r²SCAN+rVV10 run on zinc blende Al0.67Sc0.33N with Ga on 50% of the cation sites, stress-free, one quasi-random Ga24Sc16Al8N48 cell finished: unit-cell volume per cation site = 24.23 Å3
r²SCAN+rVV10 run on Gd/Ta co-substituted Pca2₁ Hf0.5Zr0.5O2 (Gd on 3.12% of cation sites, Ta on 3.12% of cation sites), stress-free, one quasi-random Hf15Zr15GdTaO64 cell, uniform polarization reversal with oxygen crossing the cation planes, through Pbcm (remark: 4f levels left out) finished: transition-state volume per cation = 32.81 Å3, theoretical electronic band gap (at the transition state) = 4.25 eV
r²SCAN+rVV10 run on Pbcn-ZrO2 containing 6.25 at.% Sc (cation basis) and 3.12 at.% F (anion basis), stress-free, one quasi-random Zr30Sc2O62F2 cell finished: unit-cell volume per cation site = 36.66 Å3
r²SCAN+rVV10 run on tetragonal (P42/nmc) ZrO2 with Lu on 6.25% of the cation sites and Ta on 6.25% of the cation sites, stress-free, one quasi-random Zr28Lu2Ta2O64 cell finished: unit-cell volume per cation site = 33.65 Å3
r²SCAN+rVV10 run on La-substituted wurtzite GaN (16.7% cation-site substitution), (0001) film at +3% biaxial strain, one quasi-random Ga40La8N48 cell, uniform polarization reversal through the layered hexagonal structure finished: transition-state volume per cation = 25.73 Å3, ratio of lattice constants c/a at the transition state = 1.496, theoretical electronic band gap (at the transition state) = 1.46 eV
r²SCAN+rVV10 run on wurtzite AlN with Zn on 33.3% of the cation sites and V on 16.7% of the cation sites, stress-free, one quasi-random Al24Zn16V8N48 cell, lowest unconstrained path found for polarization reversal in 48 formula units finished: transition-state volume per cation = 22.33 Å3, ratio of lattice constants c/a at the transition state = 1.613, theoretical electronic band gap (at the transition state) = 0.55 eV
r²SCAN+rVV10 run on Sc/Nb co-substituted Pca2₁ ZrO2 (Sc on 3.12% of cation sites, Nb on 3.12% of cation sites), stress-free, one quasi-random Zr30ScNbO64 cell, lowest unconstrained path found for polarization reversal in 32 formula units finished: transition-state volume per cation = 33.84 Å3, theoretical electronic band gap (at the transition state) = 3.82 eV
r²SCAN+rVV10 run on polar orthorhombic (Pca21) ZrO2 with N on 1.56% of the anion sites and F on 1.56% of the anion sites, stress-free, Zr32O62NF cell finished: unit-cell volume per cation site = 33.98 Å3, mean polar off-site displacement of the anion sublattice from fluorite = 0.286 Å